Q: What does r2SCAN+rVV10 give for yttrium-doped HfO<sub>2</sub> in the polar Pca2_1 phase, Y on 6.25% of cation sites with compensating V_O on 1.56% of O sites ((001) epitaxial film, -3% biaxial strain, alloy modeled by one Hf<sub>30</sub>Y<sub>2</sub>O<sub>63</sub> SQS)?
A: The ⟨Z*⟩ of Y is 4.00 e, the ⟨Z*⟩ of Hf is 5.18 e and the ⟨Z*⟩ of O is -2.59 e.

Q: What does r2SCAN+rVV10 give for monoclinic Hf<sub>0.5</sub>Zr<sub>0.5</sub>O<sub>2</sub>, space group P21/c, doped with yttrium (6.25% of cation sites) and containing 1.56% compensating oxygen vacancies (polar-phase (111) in-plane lattice, ε<sub>∥</sub> = +2%, this phase in its lowest-energy epitaxial orientation, single quasirandom Hf<sub>15</sub>Zr<sub>15</sub>Y<sub>2</sub>O<sub>63</sub> supercell)?
A: The ⟨Z*⟩ of Y is 3.93 e, the ⟨Z*⟩ of Hf is 5.15 e, the ⟨Z*⟩ of Zr is 5.24 e and the ⟨Z*⟩ of O is -2.60 e.